Ca3Ag3SbPAs (space group P-6)
functional: PBE0
remark: doubtful: it includes the strain energy of another functional's geometry
energy of mixing from Ca3Ag3P2As and Ca3Ag3Sb2As in the P31m structure: 11.46 meV/atom